First-principles data

| formula | symmetry | functional | formation energy [eV/atom] |
|---|---|---|---|
| Mo₅Os₄Ir₁₅ intermetallic | No. 12 | r2SCAN meta-GGA | -0.26 |
| Mn₅OsN₂ (manganese osmium nitride) | No. 65 | r2SCAN meta-GGA | -0.35 |